DFT results

Ca5Mn2O7 (R-3m) was studied in r2SCAN+U, where its ΔH$_{f}$ equals -2.90 eV/atom.

Tl3(NO3)Br2 (Amm2) was studied in r2SCAN+rVV10, where its ΔH$_{f}$ equals -0.76 eV/atom.

Within r2SCAN, Co3GaGe2 (P6/mmm) is found to have a ΔH$_{f}$ of -0.12 eV/atom.

Within r2SCAN, W$_{8}$B$_{6}$C$_{5}$ (R$\bar{3}$m) is found to have a ΔH$_{f}$ of -0.25 eV/atom.